First-principles data

formula  symmetry  theory  distance to the next valence band [eV]
Br7 In1 Mg2 Rb2  I4/mmm  r2SCAN+rVV10  0.13
As1 Lu1 O4  I4<sub>1</sub>/amd  r²SCAN  0.00
Ga1 In1 Sr2 Te5  Cmc2<sub>1</sub>  r2SCAN+rVV10  0.00
C<sub>18</sub>H<sub>9</sub>BO<sub>3</sub>  C2/c  r2SCAN+rVV10  0.00
C<sub>15</sub>H<sub>13</sub>ClN<sub>2</sub>O<sub>3</sub>  P-1  r2SCAN+rVV10  0.09
RbAgZnCl4  P21/m  r2SCAN+rVV10  0.21
B12 H12 Pb1  P31c  r²SCAN  0.00
C<sub>7</sub>H<sub>7</sub>N<sub>3</sub>O<sub>2</sub>  Pc  r2SCAN+rVV10  0.00
Fr3 H7 Ru1  Fmm2  r²SCAN  0.00
Nb2Rh2GaBi  I-42d  r²SCAN  0.00
C<sub>9</sub>H<sub>6</sub>O<sub>4</sub>Zn  P2<sub>1</sub>/c  r2SCAN+rVV10  0.00
Cs3 Li1 O7 P2  C222<sub>1</sub>  r²SCAN  0.00
Al1 F6 K1 Li1 Rb1  R-3m  r²SCAN  0.04
ordered ZnSn<sub>0.5</sub>Ge<sub>0.5</sub>N<sub>2</sub>  Pmn2<sub>1</sub>  r²SCAN  0.11
La2 S2 Te1  Immm  r2SCAN+rVV10  0.40
C<sub>7</sub>H<sub>6</sub>N<sub>2</sub>S<sub>3</sub>  P2<sub>1</sub>/c  r2SCAN+rVV10  0.05
ZnIn2Se2S2  C2  r2SCAN+rVV10  0.10
Sr3OSe2  C2/c  r2SCAN+rVV10  0.00
ordered K<sub>0.5</sub>Na<sub>0.5</sub>Br  R-3m  r2SCAN+rVV10  0.00
Bi1 Ca1 N1 Sr2  P4/mmm  r2SCAN+rVV10  0.00
As2 Cl9 Cs3  P-3m1  r2SCAN+rVV10  1.19
ZnB2O4  C2/c  r²SCAN  0.00
Cu3 Ga3 Se2 Te4  Cc  r2SCAN+rVV10  0.00
BaThSb2  R-3m  r2SCAN+rVV10  0.00